{"compound": "CsNaZnO2", "space_group": "C2/c", "method": "SevenNet-0 (machine-learned potential)", "volume [Å³ per atom]": 17.4}
{"compound": "Al2In4NSbAs4", "space_group": "#6", "method": "PET-MAD-S 1.6 (machine-learned potential)", "volume [Å³ per atom]": 24.9}
{"compound": "Zn2Ni2Ge", "space_group": "#164", "method": "r²SCAN-L", "volume [Å³ per atom]": 13.7}
{"compound": "InMnGaF6", "space_group": "P312", "system": "-3% biaxial strain in the (0001) plane", "method": "PBEsol", "volume [Å³ per atom]": 16.0}
{"compound": "PbTlKI4", "space_group": "#8", "method": "BLYP", "volume [Å³ per atom]": 52.4}
{"compound": "Al3Ca2", "space_group": "#43", "method": "r²SCAN+D3(BJ)+SOC", "volume [Å³ per atom]": 24.0}
{"compound": "ordered Ca2AsCl0.5I0.5", "space_group": "#166", "method": "PBEsol", "volume [Å³ per atom]": 27.7}
{"compound": "In3Ga4SbAs6", "space_group": "Cm", "method": "PET-OMat-S (machine-learned potential)", "volume [Å³ per atom]": 27.1}
{"compound": "Hf2SiO", "space_group": "#194", "system": "+1% biaxial strain parallel to (0001)", "method": "r²SCAN+SOC", "volume [Å³ per atom]": 14.6}
{"compound": "Sn2Fe3Nb2", "space_group": "#160", "method": "mBEEF", "volume [Å³ per atom]": 15.2}
{"compound": "TiWNbC3", "space_group": "#38", "method": "HISS", "volume [Å³ per atom]": 10.7}
{"compound": "platinum(IV) oxide (PtO2)", "space_group": "#186", "method": "LDA", "volume [Å³ per atom]": 11.1}